First-principles data

| Formula | Space group | Case | Theory | Remark | Result | expt. |
|---|---|---|---|---|---|---|
| NiO₃Ti | R3c | - | PBEsol | - | formation energy -2.18 eV/atom | NiO3Ti (R-3): formation enthalpy -1202.4 kJ/mol, or -2.4924 eV/atom (298 K) |
| TiV3Co4Si4 | Pm | -0.8% uniaxial strain along [100] | PET-OMat-S (machine-learned potential) | - | energy relative to the unstrained cell 0.495 meV/atom; uniaxial stress, positive in tension -1.610 GPa | - |
| MgZnSe2 | P3m1 | - | optB88-vdW | - | mean electron effective mass 0.14 m_e | - |
| CaO₆V₂ | Fm3̄m | - | r2SCAN | - | computed band gap 0.19 eV | - |
| Ba₃O₉Ti₂Zr | Pmm2 | - | B3LYP | - | computed smallest direct gap 4.317 eV | - |
| ordered Si₀.₅Ge₂.₅N₄ | Pm | +3% biaxial strain in the (001) plane | LAK | - | hole mass (harmonic mean over directions) 1.387 m_e | - |
| ClGaInSb | P3m1 | at 3 GPa | rev-vdW-DF2 | - | computed band gap 0.00 eV | - |
| Ag₅Bi₄In₃ | Pmm2 | - | PET-OMat-S (machine-learned potential) | - | formation energy 0.08 eV/atom | - |
| Fe₄PdRu | Cmme | +2.4% biaxial strain in the (001) plane | PBE | - | computed band gap 0.00 eV | - |
| Al₃Hg | P6̄m2 | - | WC | - | density of states within about 0.2 eV of the Fermi level 0.349 states/eV per atom | - |
| O₈Sn₃Ti | Immm | -4.5% uniaxial strain along [100] | r2SCAN | without LO-TO splitting | highest zone-center phonon frequency 784 cm-1 | - |
| delafossite CuN₂Ta | R3̄m | - | LDA (VWN) | - | computed smallest direct gap 0.826 eV | - |
| BaHf₂O₆Sr | P4₂/mcm | - | PBE | - | mean electron effective mass 0.55 m_e | - |
| Co | Fm3̄m | - | CHGNet 0.3.0 (machine-learned potential) | - | bulk modulus 121 GPa | bulk modulus 187 GPa (fcc) |
| Al₂LaO₆Sc | Imm2 | +1.5% uniaxial strain along [001], other dimensions held | PBE | - | energy relative to the unstrained cell 2.497 meV/atom; uniaxial stress, positive in tension 5.431 GPa | - |
| O₄TiW | Cmmm | at 6 GPa | PBEsol | - | longest distance from W to its first shell of neighbours 2.004 Å; change in volume -2.196 % | - |